Computed values

- a-SiO₂ with 4.1 F atoms/nm², etch step (*O)2SiF2 + COF2(g) → (*O)SiF3 + *OCOF (COF2 breaking the Si-O back bond), Si site with initial bond lengths Si-F 1.56, 1.58 Å and Si-O 1.60, 1.61 Å, breaking the 1.61 Å bond, 1.45 nm² cell: transition-state theory on r2SCAN+rVV10 (remark: this method missed its lab check on barriers; one patch of a glass that a learned potential made; one site of one small amorphous model; the surface is metastable, as it has a lower form) log10 of the forward rate per vacant site (s⁻¹) from the gas at a reactant partial pressure of 1 Torr and 25 °C -22.3, log10 of the forward rate per vacant site (s⁻¹) from the gas at a reactant partial pressure of 1 Torr and 250 °C -12.4, log10 of the forward rate per vacant site (s⁻¹) from the gas at a reactant partial pressure of 1 Torr and 600 °C -7.0, log10 of the rate constant in s⁻¹ for passage from the adsorbed state through the TS at 25 °C -17.4, log10 of the rate constant in s⁻¹ for passage from the adsorbed state through the TS at 250 °C -5.3, log10 of the rate constant in s⁻¹ for passage from the adsorbed state through the TS at 600 °C 1.1